patronite VS4 in C2/c by HSE => calculated direct gap Eg^dir 2.75 eV; vs observed: band gap 1.0 eV (approximate)
LiSiAsO5 in P321 by HSE => calculated direct gap Eg^dir 4.47 eV